When V₄MoSe₁₀ (space group R3m, No. 160) is calculated with r2SCAN+rVV10, the hole effective mass in the ab plane is 1.2 m_0. When Ba₂Sr₆MnTi₇O₂₂ (space group Cmm2, No. 35) is calculated with r2SCAN+U, the a-axis hole effective mass is 22 m_0 and the m_h* along b is 24 m_0. We ran r2SCAN+rVV10 on NbIrSe₄ (space group Pmn2₁, No. 31) and found that its a-axis hole effective mass is 1.0 m_0, its m_h* (∥ c) is 1.2 m_0 and its m_h* along b is 7.9 m_0. When C₂₈H₂₈CuN₁₄ (space group P1̄, No. 2) is calculated with r2SCAN+rVV10, the m_h* along b is 4.1 m_0. When BaCo(SeO4)2 (space group R-3) is calculated with r2SCAN+U, the hole effective mass in the ab plane is 4.0 m_0. When CuMg₂GaS₄ (space group I4̄2m, No. 121) is calculated with r²SCAN, the hole effective mass in the ab plane is 3.4 m_0 and the m_h* (∥ c) is 4.3 m_0. We ran r²SCAN on Na₂HAsO₄ (space group P2₁, No. 4) and found that its m_h* along b is 4.3 m_0, its m_h* (2° from a) is 9.6 m_0 and its hole effective mass at 2° from the c* axis is 29 m_0. We ran r2SCAN+rVV10 on (H₃O)VF₆ (space group P1̄, No. 2) and found that its hole mass along an axis tilted 15° from [111] is 5.4 m_0 and its hole mass along an axis tilted 24° from [11̄1̄] is 13 m_0.